HSE12s run on Ag2HgSiSe3Te (No. 8), biaxially strained by -1.5% in the (010) plane finished: theoretical energy gap = 0.9 eV